Calculated properties

[PBEsol] Co6Al5Ge [Cmmm]: lattice constant a = 4.003 Å, lattice constant b = 12.01 Å, lattice constant c = 5.642 Å, density = 6.871 g/cm³, mean distance to the nearest neighbour = 2.432 Å, shortest distance between two atoms = 2.422 Å
[r²SCAN] orthorhombic La2CoO4, oxygen-site phosphorus (6-fold site), 1 of 16 replaced: lattice constant a = 5.572 Å, lattice constant b = 12.92 Å, lattice constant c = 5.593 Å, mean distance from the doped site to its 2 nearest neighbours = 2.092 Å, change in volume per atom = 5.330 %